ZrAs3 (space group Pnma), (001) surface; r²SCAN+D4; E<sub>surf</sub> 0.20 J/m²